DFT results

Q: What does r²SCAN ΔSCF give for O on Ge's site in diamond-cubic Ge (Fd-3m) (at the measured lattice, charge -2, atom: Ge with 4 Ge at 2.48 to 3.19 Å and 1 O at 3.01 Å, 2.0 Å from the defect) (remark: such values missed their lab check; one k-point can split like atoms by about 0.3 eV)?
A: The initial-state part of the Ge 2p shift (relative to the perfect crystal) is -1.17 eV and the final-state (screening) part of the Ge 2p shift (relative to the perfect crystal) is -0.01 eV.